| Crystal | Theory | Remark | Result |
|---|---|---|---|
| Cmc21 Rb2S3(010) on Fd-3m Si(100), fit 3 | r2SCAN+rVV10 with HSE06 band edges | - | VBM of Rb2S3 relative to Si -0.385 eV; CBM of Rb2S3 relative to Si 0.894 eV |
| I-42m Cu2ZnGeS4(001) on Cmc21 Ca3Ti2O7(110), fit 2 | r2SCAN+rVV10 with HSE06 band edges | - | VBM of Cu2ZnGeS4 relative to Ca3Ti2O7 2.45 eV; CBM of Cu2ZnGeS4 relative to Ca3Ti2O7 0.0823 eV |
| tetragonal Rb2HgO2(110) grown on tetragonal SnO2(101) | r2SCAN+rVV10 with HSE06 band edges | - | VBM of Rb2HgO2 relative to SnO2 0.676 eV; CBM of Rb2HgO2 relative to SnO2 1.22 eV |
| cubic GaP(100) grown on monoclinic InGa3N4(010) [wurtzite (11-20)] | r2SCAN+rVV10 with HSE06 band edges | - | VBM of GaP relative to InGa3N4 0.604 eV; CBM of GaP relative to InGa3N4 0.629 eV |
| tetragonal MnF2(100) grown on tetragonal SnO2(100), lattice match 2 | r2SCAN+rVV10 with HSE06 band edges | - | VBM of MnF2 relative to SnO2 1.10 eV; CBM of MnF2 relative to SnO2 3.06 eV |
| P-3m1 La2O3(0001) on I4/mcm TlInSe2(100), fit 2 | r2SCAN+rVV10 with HSE06 band edges | - | VBM of La2O3 relative to TlInSe2 -1.61 eV; CBM of La2O3 relative to TlInSe2 2.72 eV |
| P63mc CdS(10-10) on P-3m1 CaMg2N2(0001), fit 2 | r2SCAN+rVV10 with HSE06 band edges | - | VBM of CdS relative to CaMg2N2 -0.921 eV; CBM of CdS relative to CaMg2N2 -2.04 eV |
| Fm-3m LiI(111) on P63/mmc Li3P(0001) | r2SCAN+rVV10 with HSE06 band edges | - | VBM of LiI relative to Li3P -2.59 eV; CBM of LiI relative to Li3P 1.09 eV |
| trigonal TiS2(0001) grown on tetragonal NiF2(110) | r2SCAN+rVV10 with HSE06 band edges | - | VBM of TiS2 relative to NiF2 2.97 eV; CBM of TiS2 relative to NiF2 -2.41 eV |
| trigonal Nd2O2Se(0001) grown on trigonal La2O3(0001) | r2SCAN+rVV10 with HSE06 band edges | 4f levels left out | VBM of Nd2O2Se relative to La2O3 1.85 eV; CBM of Nd2O2Se relative to La2O3 -0.437 eV |
| cubic BaTe(100) grown on TiO2(101) (I4_1/amd) | r2SCAN+rVV10 with HSE06 band edges | - | VBM of BaTe relative to TiO2 3.18 eV; CBM of BaTe relative to TiO2 1.63 eV |
| trigonal Ag2BaS2(10-11) grown on α-Mg3Sb2(10-11) | r2SCAN+rVV10 with HSE06 band edges | - | VBM of Ag2BaS2 relative to Mg3Sb2 -1.74 eV; CBM of Ag2BaS2 relative to Mg3Sb2 -0.272 eV |
| orthorhombic GeSe(100) grown on cubic PbTe(100) | r2SCAN+rVV10 with HSE06 band edges | - | VBM of GeSe relative to PbTe 0.0914 eV; CBM of GeSe relative to PbTe 1.04 eV |
| rhombohedral RbNdS2(10-11) grown on tetragonal La2O2Te(102), lattice match 2 | r2SCAN+rVV10 with HSE06 band edges | 4f levels left out | VBM of RbNdS2 relative to La2O2Te -1.31 eV; CBM of RbNdS2 relative to La2O2Te -0.855 eV |
| tetragonal LaOBr(001) grown on orthorhombic PdSe2(001) | r2SCAN+rVV10 with HSE06 band edges | - | VBM of LaOBr relative to PdSe2 -2.52 eV |
| P4/nmm SnO(001) on Fm-3m K2O(110), fit 2 | r2SCAN+rVV10 with HSE06 band edges | - | VBM of SnO relative to K2O 0.196 eV; CBM of SnO relative to K2O -2.78 eV |
| P4/nmm NaMgAs(001) on P63/mmc MoSe2(0001) | r2SCAN+rVV10 with HSE06 band edges | - | VBM of NaMgAs relative to MoSe2 0.954 eV; CBM of NaMgAs relative to MoSe2 1.31 eV |
| cubic InP(110) grown on cubic ZrO2(110) | r2SCAN+rVV10 with HSE06 band edges | - | VBM of InP relative to ZrO2 2.68 eV; CBM of InP relative to ZrO2 -0.928 eV |
| orthorhombic Ca2SiO4(110) grown on monoclinic BiVO4(110) | r2SCAN+rVV10 with HSE06 band edges | - | VBM of Ca2SiO4 relative to BiVO4 0.541 eV; CBM of Ca2SiO4 relative to BiVO4 3.33 eV |
| rhombohedral Ba3Nb2O8(01-15) grown on hexagonal WSe2(0001), lattice match 2 | r2SCAN+rVV10 with HSE06 band edges | - | VBM of Ba3Nb2O8 relative to WSe2 -2.26 eV; CBM of Ba3Nb2O8 relative to WSe2 2.52 eV |
| half-Heusler ZrCoBi(110) grown on tetragonal MgF2(110) | r2SCAN+rVV10 with HSE06 band edges | - | VBM of ZrCoBi relative to MgF2 6.82 eV; CBM of ZrCoBi relative to MgF2 -1.52 eV |
| rhombohedral ZnSnO3(11-20) grown on monoclinic SrNb2O6(010) | r2SCAN+rVV10 with HSE06 band edges | - | VBM of ZnSnO3 relative to SrNb2O6 -0.117 eV; CBM of ZnSnO3 relative to SrNb2O6 -1.48 eV |
| R-3m NaLuS2(10-14) on R-3m CdCN2(01-12) | r2SCAN+rVV10 with HSE06 band edges | - | VBM of NaLuS2 relative to CdCN2 0.297 eV; CBM of NaLuS2 relative to CdCN2 -0.0524 eV |
| cubic BaZrO3(100) grown on tetragonal ZnSnAs2(100), lattice match 2 | r2SCAN+rVV10 with HSE06 band edges | - | VBM of BaZrO3 relative to ZnSnAs2 -2.38 eV; CBM of BaZrO3 relative to ZnSnAs2 1.65 eV |